DFT results

When the L12 AuCu3 (111) surface in Pm-3m (10.9-Å-thick slab) is calculated with PBE+D3(BJ) (remark: doubtful), the density of states within about 0.2 eV of the Fermi energy is 0.411 states/eV per atom. We ran PBEsol on a film with its surfaces parallel to the (0001) planes of Li (about 10 Å thick, with silver in place of the outermost lithium) and found that its density of states within about 0.2 eV of the Fermi energy is 0.363 states/eV per atom.